Formula	Space group	Case	Functional	Surface energy per unit area [J/m2]
ScVC2 (scandium vanadium carbide)	R-3m	(11-20) slab, 9.2 Å film	DFT-PBE	2.3